First-principles data

Formula	System	Functional	Remark	Quadrupole coupling C_Q of ¹⁷O [MHz]	Field-gradient asymmetry η
amorphous InGaZnO4 with a low mass density of 5.53 g cm⁻³	O atom (bonded to 2 In, 1 Ga and 1 Zn at 1.86 to 2.32 Å), undefected host, quenched structure no. 7	DFT (r2SCAN)	such values missed their lab check; a learned potential made the glass	4.50	0.41